With r2SCAN+rVV10 shifted to the HSE06 gap, we obtain for CsGeS4Y (P2_1/m) a refractive index (589 nm, 35° from c) of 2.22, a RI at 589 nm (along b) of 2.26 and an index of refraction at 16° to the a-axis for a wavelength of 589 nm of 2.33. With r2SCAN, we obtain for In2Mg9Sn (P4/mmm) a real part ε1 of the complex permittivity for 633 nm light of -27 and an imaginary relative permittivity (2nk) at 633 nm of 25.